Calculated properties

Ni-site W in the Σ5 (310)/[001] symmetric tilt GB of NiAl with the CsCl structure (number of solute atoms per unit GB area = 1.29 nm⁻²) was studied in DFT-r2SCAN, where its shortest W-Al distance equals 2.63 Å, its shortest W-Ni distance equals 2.74 Å and its expansion normal to the boundary, relative to the clean one equals 0.08 Å.